Simulation summary

polar orthorhombic (Pca21) HfO2 with Y on 6.25% of the cation sites and Nb on 6.25% of the cation sites, stress-free, one quasi-random Hf28Y2Nb2O64 cell, single domain, axis 1 the long one and 3 along the polarization as counted from fluorite by DFT-PBEsol (remark: not checked against measurements) → elastic constant C44 87 GPa, elastic constant C55 88 GPa, elastic constant C66 128 GPa
the gas-phase reaction InMe3(NHMe2) → InMe3 + HNMe2 by a collision-limit estimate on ωB97M(2)//PBE0-D3(BJ) (remark: not checked against measurements) → log10 of an upper bound on the high-pressure rate constant in s⁻¹ (200 °C) 9.5, log10 of an upper bound on the high-pressure rate constant in s⁻¹ (300 °C) 11.0, log10 of an upper bound on the high-pressure rate constant in s⁻¹ (400 °C) 12.0
amorphous oxide of In and Ga in the atomic ratio 3:1, Ga atom (bonded to 5 O; to 4 O without the defect; 3.53 Å from the defect) at an O vacancy holding one H (charge +1; as H on metal; the missing O was bonded to 3 In and 1 Ga; nearest metals In at 2.0 Å, In at 2.2 Å, In at 2.3 Å, Ga at 2.9 Å and In at 3.7 Å) by DFT (r2SCAN) (remark: not checked against measurements; a learned potential made the glass; without the cell's charged background, about 0.2 eV higher per unit of positive charge; with the core hole its sign may differ) → initial-state Ga 1s binding-energy shift (relative to its element's mean in the defect-free film) 0.60 eV, initial-state Ga 1s binding-energy shift (relative to the same atom without the defect) -0.01 eV
Si(110), with one H on each top Si atom, etch step (*Si)(*SiH)2SiF + HCl(g) → (*SiH)2SiClF + *SiH (HCl breaking the Si-Si back bond), 1.25 nm² cell by r2SCAN+rVV10 → zero-point correction to the activation barrier (from the adsorbed state) -0.09 eV, zero-point correction to the transition-state energy (relative to the separated reactants) -0.06 eV, zero-point correction to the adsorption energy before reaction 0.03 eV, zero-point correction to the reaction energy (from the separated reactants to the product) 0.05 eV
amorphous In-Ga-Zn oxide (In:Ga:Zn = 1:3:6), 11 O atoms (those within 4 Å of the defect) at interstitial H (charge -1; as H on metal; nearest metals Zn at 1.6 Å, Zn at 1.6 Å, In at 2.7 Å, Zn at 3.1 Å and Zn at 3.2 Å) by DFT (r2SCAN) (remark: not checked against measurements; a learned potential made the glass; usually not the lowest form at this charge; includes a lasting rearrangement of the glass; without the cell's charged background, about 0.2 eV higher per unit of positive charge) → mean initial-state O 1s binding-energy shift (relative to the same atoms without the defect) -0.17 eV
Gd-for-Hf substitution at a (011)-plane 90° domain wall with head-to-tail polarization in the Pca2_1 phase of HfO$_{2}$, (a,c,b) twin with b↔c, q = -1 defect at (0, 0, 0) in nonpolar parent cell coordinates, DW area 74 Å² per defect by HSE06 on r2SCAN+rVV10 geometries (remark: not checked against measurements; the periodic cell distorts the wall's potential step; uncorrected for its images' field, which can attract the wall) → size of its energy difference between the two domains 0.000 eV
gaseous Si(NCO)4, name: tetrakis(isocyanato)silane by binary-encounter-Bethe (BEB) theory on Hartree-Fock orbitals with an ωB97M-V threshold (remark: not checked against measurements) → electron-impact ionization rate coefficient (Maxwellian electrons, kT = 2 eV) 1.5e-16 m³/s, electron-impact ionization rate coefficient (Maxwellian electrons, kT = 3 eV) 1.6e-15 m³/s, electron-impact ionization rate coefficient (Maxwellian electrons, kT = 5 eV) 1.3e-14 m³/s, electron-impact ionization rate coefficient (Maxwellian electrons, kT = 10 eV) 8.7e-14 m³/s
hydroxylated (-111) surface of monoclinic ZrO$_{2}$ with 4.5 bridging OH groups per nm², band of the O-H stretch of OH bonded to two Zr (6 modes per cell), lateral cell size 1.3 nm² by DFT-PBEsol (remark: not checked against measurements) → infrared intensity (per cell, field normal to the surface) 33 km/mol
Ga$_{2}$Zr (space group Cmmm), r2SCAN-optimized geometry with lattice parameters a < c < b by LAK → ballistic conductance per area (across the (001) plane) 0.316 ×10¹⁵ S/m², ballistic conductance per area (across the (100) plane) 0.466 ×10¹⁵ S/m², ballistic conductance per area (across the (010) plane) 0.415 ×10¹⁵ S/m², ballistic conductance per area (across the (110) plane) 0.467 ×10¹⁵ S/m², ballistic conductance per area (across the (101) plane) 0.422 ×10¹⁵ S/m², ballistic conductance per area (across the (011) plane) 0.329 ×10¹⁵ S/m²
gas-phase reaction between SiBr$_{4}$ and SiH$_{2}$ yielding the insertion product SiH$_{2}$BrSiBr$_{3}$ by PBE0-D3(BJ)//ωB97X-D3(BJ) (remark: the same calculation in ωB97M-V missed its lab check on activation energies) → activation enthalpy at 298 K (from separated reactants, singlet path) -37.4 kJ/mol
GaN (space group P6$_{3}$mc), aluminum on the gallium sublattice at a threading edge dislocation with b = 1/3⟨11-20⟩, Burgers vector 1/3⟨11-20⟩, line along [0001], glide plane (1-100), core structure: 5/7 ring, one defect per 10.4 Å of line by HSE06 on r2SCAN geometries (remark: the same calculation in r2SCAN missed its lab check in Si) → binding energy to the dislocation (positive if they attract, Fermi level 1.6 eV above the valence band) 0.19 eV, binding energy to the dislocation (positive if they attract, Fermi level 2.8 eV above the valence band) 0.19 eV
beta-Ga2O3 (space group C2/m), Cr on Ga's site, charge 0, spin 3/2, on the Ga site with 6 O at a mean 2.00 Å, about Cs symmetry, nucleus: Ga with 4 O at 1.83 to 1.87 Å, 3.35 Å from the atom with the most spin, mean of 2 alike by hybrid DFT (HSE06) (remark: the isotropic part lacks core polarization) → principal ⁶⁹Ga hyperfine value (smallest in size) 10.2 MHz, principal ⁶⁹Ga hyperfine value (middle in size) 10.4 MHz, principal ⁶⁹Ga hyperfine value (largest in size) 12.7 MHz
LiRh3 (space group Imm2), r2SCAN structure, axes a < c < b by PBEsol + Boltzmann transport with a constant mean free path (remark: the same calculation in r2SCAN missed its lab check; so anisotropic that a polycrystal's value can lie far from the mean) → apparent carrier density from the size of the mean Hall coefficient at 295 K 6.89 ×10²² cm⁻³, Hall mobility at 295 K per nm of mean free path 1.39 cm²/(V s)
reaction Al(N(CH3)2)3* → Al(N(CH3)2)2* + N(CH3)2* on Al-terminated γ-TiAl(110) by r2SCAN+rVV10//rev-vdW-DF2 (remark: the same calculation in rev-vdW-DF2 missed its lab check; the slab's lower magnetic state isn't used) → activation barrier from the adsorbed reactant 0.66 eV, energy of the transition state relative to the gas-phase reactant -2.25 eV
Sr-doped ferroelectric ZrO$_{2}$ (Pca21, 6.25% cation substitution, 3.12% of O sites vacant for charge compensation) with dopants filling adjacent (001) cation planes one after another, relaxed lattice, Zr$_{30}$Sr$_{2}$O$_{62}$ simulation cell by hybrid DFT (HSE06) (remark: not checked against measurements) → computed band gap (counting any defect levels) 5.19 eV
YAG (Al$_{5}$O$_{12}$Y$_{3}$) (space group Ia-3d), Ti in an interstitial position, dopant-favourable growth limit, μ_Ti − μ_Ti(elemental) = -0.41 eV by r2SCAN with HSE06 band edges (remark: a lower state may be missing; an unsure finite-size correction; not checked against measurements) → formation energy with Fermi level at valence band top (charge +4) -10.74 eV, formation energy with Fermi level at valence band top (charge +3) -7.83 eV, formation energy with Fermi level in mid gap 1.55 eV